an adlayer of AlCl on W(110), 1.14 nm² cell by rev-vdW-DF2 (remark: not checked against measurements; a forced packing, past saturation) -> average binding energy per adsorbate at 13.2 per nm², with negative meaning bound -2.32 eV
short-circuited TiN(111)/Hf0.5Zr0.5O2(001)/TiN(111) capacitor with a polar Pca2_1 film and Ti-terminated electrodes, 8 cation planes thick, ordered alloy, rock-salt TiN strained to fit the film, abrupt single-domain model, polarization counted from cubic fluorite, with 1/2 O removed for each outermost cation at its top interface, polarized toward the top interface by r²SCAN+rVV10 (remark: not checked against measurements; the film became distorted at an interface) -> out-of-plane electric field E_film (negative if opposed to the polarization P) -1.3 MV/cm
InGaZnO4 (amorphous, low density, 5.24 g/cm³), O atom (bonded to 1 In and 3 Zn; 3.11 Å from the defect) at an O vacancy holding one H (charge -1; as H on metal; the missing O was bonded to 2 In and 2 Zn; nearest metals Zn at 2.1 Å, In at 2.2 Å, In at 2.3 Å, Zn at 2.3 Å and Ga at 3.4 Å) by LAK on r²SCAN geometries (remark: such values missed their lab check; a learned potential made the glass; it may ionize in a larger cell; metals trap two of the electrons, and in HSE06 such forms are almost never as stable as charge +1) -> ¹⁷O quadrupole coupling C_Q (eQV_zz/h) 1.97 MHz
pristine GaAs(110) after adsorption of 6.7 HF/nm², removal of one surface atom as GaF(g), 1.35 nm² surface cell by r²SCAN+rVV10 (remark: not checked against measurements; an upper bound) -> energy of removal at the most favourable site found, using surface ligands where any are needed 3.17 eV
gaseous Sb(SH), name: (sulfanyl)antimony by ωB97M-V without VV10//ωB97X-D3(BJ) (remark: not checked against measurements) -> mean static electronic polarizability volume α′ 9.96 Å³
p(2×1)-O/Mo(110) (0.5 ML, threefold hollow), C atom (bonded to 2 H, C and Al, and to Mo of the surface) of intact adsorbed AlEt3, coverage 0.89 × 10¹⁴ cm⁻² by r²SCAN ΔSCF on r²SCAN+rVV10 geometries (remark: not checked against measurements; at best metastable, as a reacted form is lower) -> core-level C 1s binding-energy shift (relative to C bonded to 2 H, C and Al in gaseous AlEt3, after adding the adsorbate-free surface's work function) -1.05 eV, initial-state part of the C 1s shift (relative to C bonded to 2 H, C and Al in gaseous AlEt3, after adding the adsorbate-free surface's work function) 1.84 eV, final-state (screening) part of the C 1s shift (relative to C bonded to 2 H, C and Al in gaseous AlEt3, after adding the adsorbate-free surface's work function) -2.89 eV
Pca2_1 ZrO2 (001) slab in vacuum (4 cation layers), without surface passivation, polar axis along [001], surfaces designated by the film's polarization as cut by r²SCAN+rVV10 (remark: not checked against measurements; the film left that phase as it relaxed, and what it became depends on the search) -> mean bond length in cation plane 1 from the P+ surface 2.061 Å, mean bond length in cation plane 2 from the P+ surface 2.118 Å, mean bond length in cation plane 3 from the P+ surface 2.118 Å, mean bond length in cation plane 4 from the P+ surface 2.061 Å
bare (100) face of Si with tilted dimers in p(2×2) periodicity, one impact of a neutral 25 eV He atom, incident along the normal, on a line that passes 1.79 Å from Si at the top and 0.84 Å from Si 1.4 Å below the top, slab at 0 K by r²SCAN molecular dynamics (remark: one trajectory, not a mean) -> final kinetic energy E_k of the atoms left behind after a 454 fs simulation 5.62 eV, ΔE_pot at end of run (454 fs) 7.94 eV, energy extracted by the damping forces emulating the rest of the solid over the whole 454 fs run 11.26 eV
wurtzite-structure AlN with 18.8% cation-site occupancy by silicon and 6.25% charge-compensating metal-site vacancies, σ = 0, monodomain, single SQS configuration, Al36Si9N48 by r²SCAN+rVV10 (remark: not checked against measurements) -> piezoelectric coefficient e33 1.51 C/m², piezoelectric coefficient e31 -0.59 C/m², piezoelectric coefficient e15 -0.30 C/m², substrate-clamped piezoelectric coefficient (e31,f) -1.02 C/m²
gaseous MnH(CO)3⁻, doublet, anion of: tricarbonylhydridomanganese by ωB97M-V//ωB97X-D3(BJ) (remark: spin-contaminated) -> E_el(quartet) − E_el(doublet) 0.28 eV
α-quartz silica (space group P3_221), point defect Li_i, charge 0, spin 1/2, about C1 symmetry, nucleus: O with 2 Si at 1.60 to 1.76 Å and 1 Li at 1.82 Å, 1.76 Å from the atom with the most spin by hybrid DFT (HSE06) (remark: this charge is never the stable one; its structure isn't quite that of the measured centre) -> principal component of A(¹⁷O) with the smallest absolute value -161 MHz, oxygen-17 hyperfine interaction tensor eigenvalue with the middle absolute value -162 MHz, ¹⁷O HFC principal value A_ii (greatest in magnitude) -204 MHz, A_iso^core(¹⁷O) 8.31 MHz
gas-phase reaction P(OEt)3 + NH3 → P(NH2)(OEt)2 + EtOH by transition-state theory on r²SCAN-D4//PBE0-D3(BJ) (remark: not checked against measurements; the barrier from the reactants' complex may be much higher) -> log10 of the pseudo-first-order rate constant in s⁻¹ at 100 Pa of co-reactant and 200 °C -19.9, log10 of the pseudo-first-order rate constant in s⁻¹ at 100 Pa of co-reactant and 300 °C -16.1, log10 of the pseudo-first-order rate constant in s⁻¹ at 100 Pa of co-reactant and 400 °C -13.3
gaseous SiCpH, name: (cyclopentadienyl)hydridosilicon by ωB97M-V//ωB97X-D3(BJ) (remark: not checked against measurements) -> vertical IP 8.39 eV, IP_ad 7.42 eV, electron affinity (vertical) 0.05 eV, EA (adiabatic, to the rearranged anion) 0.41 eV, VDE of the anion after isomerisation 1.04 eV
amorphous In-Ga-Zn-O (In:Ga:Zn = 1:3:6), Zn atom (bonded to 4 O; 2.89 Å from the defect) at interstitial H (charge -1; as a hydroxyl; nearest metals Zn at 2.4 Å, Zn at 2.7 Å, In at 2.7 Å, In at 2.7 Å and In at 2.8 Å) by HSE06 on r²SCAN geometries (remark: such values missed their lab check; a learned potential made the glass; metals trap two of the electrons, and in HSE06 such forms are almost never as stable as charge +1; includes a lasting rearrangement of the glass) -> ⁶⁷Zn C_Q 33.9 MHz
BaCuBi (space group P63/mmc), r2SCAN structure by LAK + Boltzmann transport with a constant relaxation time (remark: the same calculation in r2SCAN missed its lab check on Hall coefficients for a constant mean free path; without dispersion, so weakly bound layers or chains may lie too far apart; its Fermi surface is small, so slight doping could change this greatly; it has a gap, or nearly one, in some functional, so may be no metal; so anisotropic that a polycrystal's value can lie far from the mean) -> ordinary Hall coefficient R_0 at 295 K in a weak field parallel to a (negative for electron-like carriers) 1970 ×10⁻¹⁰ m³/C, weak-field ordinary Hall constant at 295 K for a c-axis field (positive if hole-like) 10400 ×10⁻¹⁰ m³/C, ordinary R_H at 295 K (low-field limit, directional average, negative if electron-like) 4770 ×10⁻¹⁰ m³/C
Ru(0001), with a quarter layer of O in hcp hollows (2×2), C atom (bonded to 3 H and Pt, and to Ru of the surface) of intact adsorbed Pt(MeCp)Me3, coverage 0.99 per nm² by RPBE ΔSCF on r²SCAN+rVV10 geometries (remark: not checked against measurements; partly dissociated, with a bond stretched by over 18%) -> C 1s core-electron binding energy shift ΔCEBE relative to C with 3 H and Pt as bonded neighbours in Pt(MeCp)Me3 vapour, after adding the work function of the surface without the adsorbate -0.46 eV